Calculated properties

When rhombohedral intermetallic Ni₃Sn₄ in No. 166 is calculated with DFT (PBEsol), the density of states within about 0.2 eV of the Fermi energy is 0.379 states/eV per atom.
When NbCr in Pm-3m is calculated with DFT (LDA), the density of states within about 0.2 eV of the Fermi energy is 0.833 states/eV per atom and the average Fermi velocity is 5.658 10⁵ m/s.
When a (001) slab of Sc₃Se (scandium selenide) (thickness ≈ 8 Å, In substituted for the outermost Sc) is calculated with mBEEF, the density of states within about 0.2 eV of the Fermi energy is 0.685 states/eV per atom.
When tetragonal intermetallic Ba₃Mg₄La in No. 123 is calculated with hybrid DFT (HSE06), the density of states within about 0.2 eV of the Fermi energy is 0.695 states/eV per atom.
When a (11-20)-oriented surface of rhombohedral VGaO₂ (vanadium gallium oxide) in No. 166 (8.3 Å slab) is calculated with r2SCAN+rVV10, the density of states within about 0.2 eV of the Fermi energy is 0.285 states/eV per atom.
We ran DFT (r2SCAN) on a (010)-oriented surface of monoclinic SrCuMnTe₃ (strontium copper manganese telluride) in No. 11 (8.3 Å slab) and found that its density of states within about 0.2 eV of the Fermi energy is 0.318 states/eV per atom, its spin polarization near E_F is 96.14 % and its largest on-site spin moment is 4.242 Bohr magnetons.
When a (001) slab of intermetallic Ru₂Co₃ (slab thickness ca. 13 Å, Miller indices {110} in the underlying cubic lattice, Cu substitution at the outermost Ru positions) is calculated with hybrid DFT (HSE06), the density of states within about 0.2 eV of the Fermi energy is 0.356 states/eV per atom, the spin polarization near E_F is -18.84 % and the largest on-site spin moment is 2.118 Bohr magnetons.
We ran EV93 on Sc4O in Cmce and found that its density of states within about 0.2 eV of the Fermi energy is 1.592 states/eV per atom.
When hexagonal Hf₄SbAsP₂ in No. 187 is calculated with r2SCAN+SOC, the density of states within about 0.2 eV of the Fermi energy is 0.198 states/eV per atom.
When tetragonal intermetallic Nb₈Ni(100) surface in No. 139 (19.1 Å slab) is calculated with hybrid DFT (HSE06), the density of states within about 0.2 eV of the Fermi energy is 0.766 states/eV per atom.
We ran DFT (PBEsol) on a (101)-oriented surface of tetragonal CaLa₂Cu₂O₆ (calcium lanthanum copper oxide) in No. 139 (11.1 Å slab) and found that its density of states within about 0.2 eV of the Fermi energy is 0.307 states/eV per atom.
We ran DFT (PBEsol) on monoclinic intermetallic Y₂Cu₂Ga in No. 15 and found that its density of states within about 0.2 eV of the Fermi energy is 0.763 states/eV per atom, its Voigt–Reuss–Hill shear modulus is 31.38 GPa, its Hill Young's modulus E_H is 83.95 GPa, its ν_H is 0.338, its v_L (polycrystal) is 4.419 km/s and its aggregate shear-wave velocity V_S is 2.188 km/s.
We ran DFT (PBEsol) on a (11-20) slab of RbPdF₆ (rubidium palladium fluoride) (slab thickness of about 8 Å, indexed in the ordered cell, F atoms nearest the surface replaced with Br) (remark: doubtful: the average over energy may be far from the value at the Fermi level itself, and can even change the other way) and found that its density of states within about 0.2 eV of the Fermi energy is 0.685 states/eV per atom.
When the (100) surface of CaIrB in C2/m (10.4 Å film) is calculated with DFT (PBEsol), the density of states within about 0.2 eV of the Fermi energy is 0.329 states/eV per atom.
When a (0001) slab of tricopper silicide (thickness ≈ 8 Å, Au substituted for the outermost Cu) is calculated with DFT (r2SCAN), the density of states within about 0.2 eV of the Fermi energy is 0.323 states/eV per atom.
When the (100) surface of HfFeP in Pnma (12.4 Å film) is calculated with DFT (r2SCAN), the density of states within about 0.2 eV of the Fermi energy is 0.662 states/eV per atom.
We ran hybrid DFT (HSE06) on a (001)-oriented surface of orthorhombic Zr₂InN (zirconium indium nitride) in No. 63 (4.6 Å slab) and found that its density of states within about 0.2 eV of the Fermi energy is 0.354 states/eV per atom.
When tetragonal intermetallic MoAl₄ in No. 87 is calculated with r2SCAN+SOC, the density of states within about 0.2 eV of the Fermi energy is 0.478 states/eV per atom.
When tetragonal intermetallic Mg₅Zn(110) surface in No. 123 (8.9 Å slab) is calculated with rev-vdW-DF2, the density of states within about 0.2 eV of the Fermi energy is 0.371 states/eV per atom.
When cubic intermetallic IrRhAl₂(110) surface in No. 225 (6.3 Å slab) is calculated with r2SCAN+SOC (remark: doubtful), the density of states within about 0.2 eV of the Fermi energy is 0.447 states/eV per atom.
When a (110) slab of intermetallic MgPtIn (thickness ≈ 11 Å, Pb substituted for the outermost In) is calculated with DFT (PBEsol), the density of states within about 0.2 eV of the Fermi energy is 0.486 states/eV per atom.
We ran DFT (LDA) on tetragonal intermetallic MgRuGa(110) surface in No. 107 (6.7 Å slab) and found that its density of states within about 0.2 eV of the Fermi energy is 0.686 states/eV per atom.
When tetragonal intermetallic Mg₈Bi(101) surface in No. 139 (12.1 Å slab) is calculated with r2SCAN+D3(BJ), the density of states within about 0.2 eV of the Fermi energy is 0.447 states/eV per atom.
We ran DFT (PBEsol) on tetragonal intermetallic Rh₄Co₅(100) surface in No. 139 (7.7 Å slab) and found that its density of states within about 0.2 eV of the Fermi energy is 1.528 states/eV per atom, its spin polarization near E_F is -12.86 % and its largest on-site spin moment is 1.908 Bohr magnetons.